Calculated properties

AlN (space group P63mc), cleavage on the (0001) plane, wurtzite structure, cut between atomic planes 1.90 Å apart, with Al outermost on one side and N on the other
functional: r²SCAN+rVV10 on r²SCAN geometries
remark: not checked against measurements
ideal cleavage strength (rigid separation, estimated at the opening where the r2SCAN stress peaks): 51.9 GPa